Calculated properties

DFT (PBEsol) predicts that AgSF6 (space group Fm-3m) has a B0 of 38 GPa.
DFT (PBEsol) predicts that Ba2Sr2CuPdO4Se2 (space group I-4m2) has a B0 of 67 GPa.
HSE06+D3(BJ) gives W3MoO8 (space group Pmm2) a B0 of 134 GPa.
DFT (PBEsol) predicts that HfZr3C (space group Pm-3m) has a B0 of 138 GPa.